DFT results

Q: What does SevenNet-l3i5 (machine-learned potential) give for SnGeHfSiO8 (space group Imm2, No. 44)?
A: The ΔE_mix vs. Imm2 SnGeSi2O8 and Imm2 SnGeHf2O8 is 26.92 meV/atom.